Calculated properties

* orthorhombic Sc₄As₃Se in Cmmm: HSE06 cell volume per atom 20.3 Å^3/atom
* monoclinic ordered Ga₀.₅Al₀.₅P₀.₇₅Sb₀.₂₅ in C2: PET-OMat-S (machine-learned potential) cell volume per atom 22.9 Å^3/atom